At the DFT-PBEsol level, an In_Ga center in Sr2RuGa6 (space group #147) (on 1 of 18 sublattice sites) shows a substitution energy E_sub of 0.31 eV. According to DFT-HSE06, a Br_S center in WSTe (space group #216) (on 1 of 16 sublattice sites) (remark: doubtful: the cells may differ in a second way, such as a distortion that only some of them made, so their differences needn't come from the stated change) has a substitution energy E_sub of 0.58 eV. At the DFT-r2SCAN level, a Cu_Pt center in A15 V3Pt (on 1 of 8 sublattice sites) shows a substitution energy E_sub of 2.00 eV. According to DFT-r2SCAN, a W_Co center (6-fold site) in Hf4Co7Ge6 (space group #229) (on 1 of 14 sublattice sites) has a substitution energy E_sub of 0.52 eV. According to DFT-HSE06, an As_S center (2-fold site) in NaBS2 (space group #167) (on 1 of 24 sublattice sites) has a substitution energy E_sub of 2.67 eV. At the PET-OMAD-S (machine-learned potential) level, Cl substituting for S (site 5 of 8) in TaNb2WS8 (space group R3m) (1 in 24) (remark: doubtful: it includes the strain energy of another functional's geometry) shows a substitution energy E_sub of -0.58 eV. According to DFT-HSE06, P substituting for Te (4-fold site) in Rh3Te8 (space group R-3) (1 in 24) (remark: doubtful: it includes the strain energy of another functional's geometry) has a substitution energy E_sub of 0.15 eV. At the MACE-MPA-0 (machine-learned potential) level, Pb substituting for Au in TiAu2 (space group I4/mmm) (1 in 18) shows a substitution energy E_sub of 2.08 eV. At the PET-OMat-S (machine-learned potential) level, a Ta_V center in MoVSe2Te2 (space group #156) (on 1 of 4 sublattice sites) (remark: doubtful: it includes the strain energy of another functional's geometry) shows a substitution energy E_sub of -0.13 eV. At the TM level, Ge substituting for As in MgPd7As2Te2 (space group I4/mmm) (1 in 4) (remark: doubtful: it includes the strain energy of another functional's geometry) shows a substitution energy E_sub of 0.30 eV. At the DFT-PBEsol level, Cl substituting for Se in Cu2ZnSnSe4 (space group I-42m) (1 in 16) (remark: doubtful) shows a substitution energy E_sub of 0.11 eV. According to DFT-r2SCAN, a Ti_Zr center (9-fold site) in Zr2Ni2Si3 (space group #11) (on 1 of 8 sublattice sites) has a substitution energy E_sub of 0.99 eV. According to DFT-r2SCAN, Hf substituting for La in Rb3LaCl6 (space group R-3) (1 in 4) has a substitution energy E_sub of 3.39 eV. At the DFT-PBEsol level, a Zn_Ge center in Ti5Ge2Bi (space group #69) (on 1 of 8 sublattice sites) shows a substitution energy E_sub of 1.72 eV. According to DFT-r2SCAN, a Lu_Sc center in ScPd5Al4 (space group #123) (on 1 of 4 sublattice sites) has a substitution energy E_sub of 0.16 eV. According to DFT-PBEsol, a Ta_Ti center in TiIrGe (space group #194) (on 1 of 12 sublattice sites) has a substitution energy E_sub of 0.90 eV. At the r2SCAN+SOC level, In substituting for Mg (site 2 of 2) in Ba5CaMg4 (space group P4/mmm) (1 in 16) (remark: doubtful: it includes the strain energy of another functional's geometry) shows a substitution energy E_sub of -1.10 eV. According to DFT-r2SCAN, a Co_Ni center (next to 2 Fe, 2 Mn and 8 Ni) in MnFeNi6 (space group #123) (on 1 of 24 sublattice sites) has a substitution energy E_sub of 0.22 eV. At the DFT-PBEsol level, a Co_Fe center in TiNbFe4 (space group #216) (on 1 of 16 sublattice sites) shows a substitution energy E_sub of -0.02 eV. At the DFT-HSE06 level, a Si_Ge center in La3In4Ge (space group #140) (on 1 of 4 sublattice sites) shows a substitution energy E_sub of 0.48 eV. According to DFT-PBEsol, a H_N center in CrNbCN (space group #123) (on 1 of 8 sublattice sites) has a substitution energy E_sub of 0.96 eV. At the DFT-PBEsol level, a S_Se center in Zr2Se (space group #194) (on 1 of 8 sublattice sites) shows a substitution energy E_sub of -0.59 eV. At the DFT-HSE06 level, a Pt_Pd center (9-fold site) in CaPd4Al6 (space group #187) (on 1 of 12 sublattice sites) (remark: doubtful: it includes the strain energy of another functional's geometry) shows a substitution energy E_sub of -0.79 eV. At the optB86b-vdW level, a Hf_Y center in MgYRh (space group #157) (on 1 of 9 sublattice sites) (remark: doubtful: it includes the strain energy of another functional's geometry) shows a substitution energy E_sub of 0.59 eV. At the PET-OMAD-S (machine-learned potential) level, an Y_La center in La2RuNi3 (space group #166) (on 1 of 8 sublattice sites) shows a substitution energy E_sub of 0.15 eV. According to r2SCAN+rVV10, Zn substituting for Mn in Sr3MnN3 (space group Cmcm) (1 in 4) has a substitution energy E_sub of 1.84 eV. According to AM05, a P_C center (3-fold site) in Y2Cr2C3 (space group #12) (on 1 of 12 sublattice sites) (remark: doubtful: it includes the strain energy of another functional's geometry) has a substitution energy E_sub of -0.86 eV. At the r2SCAN+rVV10 level, a Sb_Si center in ZnIn6SiN8 (space group #111) (on 1 of 4 sublattice sites) (remark: doubtful: it includes the strain energy of another functional's geometry) shows a substitution energy E_sub of 4.21 eV. At the rMS-RPBEl level, a Cd_Cu center in Ag2CuVTe4 (space group #111) (on 1 of 4 sublattice sites) (remark: doubtful: it includes the strain energy of another functional's geometry) shows a substitution energy E_sub of 0.13 eV. According to PET-MAD-S 1.6 (machine-learned potential), a Hf_Ti center (next to 4 Co, 4 Mo and 6 Ti) in Ti4MoCo3 (space group #123) (on 1 of 16 sublattice sites) has a substitution energy E_sub of 0.36 eV. At the mBEEF level, a Mo_Nb center (site 2 of 2) in Ta2Nb3CN4 (space group #187) (on 1 of 12 sublattice sites) shows a substitution energy E_sub of 1.27 eV. According to DFT-PBEsol, an I_Te center in AgCu2SbTe4 (space group #121) (on 1 of 20 sublattice sites) has a substitution energy E_sub of -0.30 eV.